First-principles data

## Cu4Se3 [I41/amd]
WC results
remark: doubtful: it includes the strain energy of another functional's geometry
ΔEf: 0.11 eV/atom

## Hf1 Lu3 N4 [Cmmm]
PET-OMAD-S (machine-learned potential) results
ΔEf: -1.77 eV/atom

## ordered CdSnAs₀.₅Sb₁.₅ [C2]
PET-MAD-S 1.6 (machine-learned potential) results
ΔEf: -0.11 eV/atom

## Ag2HgBr2I2 [P1]
PET-OMat-S (machine-learned potential) results
ΔEf: -0.47 eV/atom

## Bi3 La5 [P6₃/mcm]
SevenNet-0 (machine-learned potential) results
ΔEf: -0.82 eV/atom

## Ge1 Se3 Tl2 [P1̄]
SOGGA results
remark: doubtful: it includes the strain energy of another functional's geometry
ΔEf: -0.30 eV/atom

## Br3 Na2 Tl1 [Immm]
mBEEF results
ΔEf: -1.54 eV/atom

## Fe1 Sc1 Si1 [Pnma]
HSE06 results
ΔEf: -0.27 eV/atom

## Sc3In3Sb2S4 [P-1]
PET-OMat-S (machine-learned potential) results
ΔEf: -0.94 eV/atom

## B2 Ta3 [P4/mbm]
HSE06 results
ΔEf: -0.80 eV/atom

## CdHgO2 [P4/nmm]
r2SCAN results
ΔEf: -0.74 eV/atom

## Mn1 Rh2 Ti1 [Pmmm]
r2SCAN results
remark: doubtful: it includes the strain energy of another functional's geometry
ΔEf: -0.71 eV/atom